Calculated properties

| formula | space group | method | bulk modulus [GPa] |
|---|---|---|---|
| TaSi5C6 | P-4m2, no. 115 | PET-MAD-S 1.6 (machine-learned potential) | 208 |